According to r2SCAN+rVV10 with HSE06 band edges, the rhombohedral Sr2NBr(0001)/hexagonal MoSe2(0001) interface has a valence band lineup (Sr2NBr measured from MoSe2) of -0.484 eV and a conduction band lineup (Sr2NBr measured from MoSe2) of 0.993 eV.

According to r2SCAN+rVV10 with HSE06 band edges, a fcc Au(100) contact to cubic IrP3(100) (remark: this method failed a lab check: a barrier's change between two metals on one substrate) has a barrier height ΦBn of 1.15 eV and a barrier height ΦBp of -0.454 eV.

According to r2SCAN+rVV10 with HSE06 band edges, a fcc Au(110) contact to perovskite YScO3(001) (remark: this method failed a lab check: a barrier's change between two metals on one substrate) has a barrier height ΦBn of 4.25 eV and a barrier height ΦBp of 2.06 eV.

According to r2SCAN+rVV10 with HSE06 band edges, a hexagonal Ti(0001) contact to M-LiTa3O8(110) (remark: this method failed a lab check: a barrier's change between two metals on one substrate) has a barrier height ΦBn of 0.283 eV and a barrier height ΦBp of 4.62 eV.

At the r2SCAN+rVV10 level, cubic KCl(100)/cubic CaTe(100) shows a work of separation of 0.548 J/m², a closest atomic contact across the interface of 3.01 Å and an interfacial dipole shift of -1.79 eV.

According to DFT (r2SCAN), PtSi on AlSb(001) has an areal energy density of the interface of 0.278 J/m².

At the r2SCAN+rVV10 with HSE06 band edges level, a fcc Ni(100) contact to monoclinic ScTaO4(010) (remark: this method failed a lab check: a barrier's change between two metals on one substrate) shows a barrier height ΦBn of 1.62 eV and a barrier height ΦBp of 4.17 eV.

According to r2SCAN+rVV10, Im-3m W(100) on Pm-3m BaZrO3(100) (remark: this method failed a lab check: work of separation) has a work of separation of 2.55 J/m².

According to r2SCAN+rVV10, cubic NaBr(100)/cubic AlAs(100), coincidence cell 2 has a work of separation of 0.468 J/m², a closest atomic contact across the interface of 2.95 Å and an interfacial dipole shift of -1.78 eV.

At the r2SCAN+rVV10 level, I4/mmm MoSi2(110) on P63/mmc Ti2GaC(0001) shows a work of separation of 4.89 J/m², a closest atomic contact across the interface of 2.49 Å and a work function of MoSi2 minus that of Ti2GaC of -0.639 eV.

At the r2SCAN+rVV10 level, Fm-3m HfC(100) on F-43m ZnS(100) (remark: this method failed a lab check: work of separation) shows a work of separation of 1.14 J/m².

According to DFT (r2SCAN), Na2ZnSiS4 (I-4) has a net spin moment of 0.00 μB per atom.